Simulation summary

r2SCAN+rVV10 run on (2,4-dimethylpentadienyl)(ethylcyclopentadienyl)ruthenium adsorbed on hydroxylated anatase TiO2(001), with 4.7 terminal OH per nm², coverage 0.78 per nm², intact (remark: the real surface's reconstruction is left out) finished: min. d(Ru–H), adsorbate Ru to surface H = 2.30 Å, largest change in ruthenium-carbon bond length on adsorption = 0.060 Å
r2SCAN+rVV10 run on (2,4-dimethylpentadienyl)(ethylcyclopentadienyl)ruthenium adsorbed on amorphous SiO2 with 4.1 OH per nm², associative (non-dissociative) adsorption at 0.69 nm⁻² (remark: one small patch, and a learned potential made the glass; the surface is metastable, as it has a lower form) finished: min. d(Ru–H), adsorbate Ru to surface H = 2.39 Å, largest change in ruthenium-carbon bond length on adsorption = 0.047 Å, largest change in C-C bond length on adsorption = -0.010 Å